Within r²SCAN+rVV10, melt-quenched amorphous B0.7Si0.3O1.65 (remark: a learned potential made the glass; this method failed its lab check; its conductivities tend to be low) is found to have a thermal conductivity at 100 K from Allen-Feldman theory of 0.318 W/mK, a thermal conductivity at 150 K from Allen-Feldman theory of 0.429 W/mK, a thermal conductivity at 200 K from Allen-Feldman theory of 0.516 W/mK, a thermal conductivity at 250 K from Allen-Feldman theory of 0.586 W/mK, a thermal conductivity at 400 K from Allen-Feldman theory of 0.735 W/mK and a thermal conductivity at 500 K from Allen-Feldman theory of 0.801 W/mK. Within r²SCAN+rVV10, melt-quenched amorphous Zr0.35Al0.27Ti0.21Si0.17O1.86 (remark: a learned potential made the glass; this method failed its lab check; its conductivities tend to be low) is found to have a thermal conductivity at 600 K from Allen-Feldman theory of 1.21 W/mK.